Y2Rh2In (C2/c) / r²SCAN / width of hyperbolic range: 0.00 eV / mean interband ε2 from 800 to 2500 nm: 37
SrMg3In2 (C2/m) / r²SCAN / width of hyperbolic range: 0.00 eV / mean interband ε2 from 800 to 2500 nm: 33
Cu6Zn8Ge (R-3) / r²SCAN / width of hyperbolic range: 0.00 eV / mean interband ε2 from 800 to 2500 nm: 44
Pd3PtBi4 (Cm) / r²SCAN / width of hyperbolic range: 0.00 eV / mean interband ε2 from 800 to 2500 nm: 53
Ca2Rh5Ga2Sb (P4/mbm) / r²SCAN / width of hyperbolic range: 0.00 eV / mean interband ε2 from 800 to 2500 nm: 26
Hf3Pt4Zn2 (C2/m) / r²SCAN / width of hyperbolic range: 0.00 eV / mean interband ε2 from 800 to 2500 nm: 39
Y2NiRh3Ga4 (P-4m2) / r²SCAN / width of hyperbolic range: 0.00 eV / mean interband ε2 from 800 to 2500 nm: 43
Ba2Pd4ZnGa3 (P-4m2) / r²SCAN / width of hyperbolic range: 0.00 eV / mean interband ε2 from 800 to 2500 nm: 34
Sr2Pd6SnB (R-3m) / r²SCAN / width of hyperbolic range: 0.00 eV / mean interband ε2 from 800 to 2500 nm: 32
BaSc4In5 (P4/mmm) / r²SCAN / width of hyperbolic range: 0.00 eV / mean interband ε2 from 800 to 2500 nm: 35
NiCuSn2 (P-3m1) / r²SCAN / width of hyperbolic range: 0.00 eV / mean interband ε2 from 800 to 2500 nm: 30
VCoNiPt (Pmmm) / r²SCAN / width of hyperbolic range: 0.00 eV / mean interband ε2 from 800 to 2500 nm: 40
Y6Sb3As2Te (C2/m) / r²SCAN+rVV10 / width of hyperbolic range: 0.00 eV / mean interband ε2 from 800 to 2500 nm: 2.8
Ca2Ir3AuGe4 (P-4m2) / r²SCAN / width of hyperbolic range: 0.00 eV / mean interband ε2 from 800 to 2500 nm: 47
Y3Zn2Al9 (Immm) / r²SCAN / width of hyperbolic range: 0.00 eV / mean interband ε2 from 800 to 2500 nm: 47
CoPt2Te6 (P-31m) / r²SCAN+rVV10 / width of hyperbolic range: 0.00 eV / mean interband ε2 from 800 to 2500 nm: 30
Sc6Cu5In (Cmmm) / r²SCAN / width of hyperbolic range: 0.00 eV / mean interband ε2 from 800 to 2500 nm: 21
LaY2Pd9 (P4/mmm) / r²SCAN / width of hyperbolic range: 0.00 eV / mean interband ε2 from 800 to 2500 nm: 3.4
La2Sn (Pnma) / r²SCAN / width of hyperbolic range: 0.00 eV / mean interband ε2 from 800 to 2500 nm: 34
CaRh6Zn5 (Immm) / r²SCAN / width of hyperbolic range: 0.00 eV / mean interband ε2 from 800 to 2500 nm: 27
Ba2Au4GeSi3 (P-4m2) / r²SCAN / width of hyperbolic range: 0.00 eV / mean interband ε2 from 800 to 2500 nm: 27
AgAu (Pmmn) / r²SCAN / width of hyperbolic range: 0.00 eV / mean interband ε2 from 800 to 2500 nm: 15
LaNiIr2 (R-3m) / r²SCAN / width of hyperbolic range: 0.00 eV / mean interband ε2 from 800 to 2500 nm: 58
Sc5Pd2 (Cccm) / r²SCAN / width of hyperbolic range: 0.00 eV / mean interband ε2 from 800 to 2500 nm: 32